{"formula": "symmetric tilt grain boundary in hcp Re with tilt axis [1-100] and grain boundary plane (11-27)", "xc": "PBEsol + Landauer transport", "remark": "the same calculation in r2SCAN missed its lab check; may depend on the cell's size", "specific resistance [fΩ m²]": 0.984, "mean electron reflection probability [%]": 58.8, "Landauer conductance per area [×10¹⁵ S/m²]": 0.5977}
{"formula": "Σ3 (110) twist grain boundary in rock-salt HfN", "xc": "PBEsol + Landauer transport", "remark": "the same calculation in r2SCAN missed its lab check on pure metals' clean boundaries", "specific resistance [fΩ m²]": 2.46, "mean electron reflection probability [%]": 74.1, "Landauer conductance per area [×10¹⁵ S/m²]": 0.3008}
{"formula": "Σ3 (110) twist grain boundary in fcc Au", "xc": "r2SCAN + Landauer transport", "remark": "this method missed its lab check", "specific resistance [fΩ m²]": 0.286, "mean electron reflection probability [%]": 20.5, "Landauer conductance per area [×10¹⁵ S/m²]": 0.7176}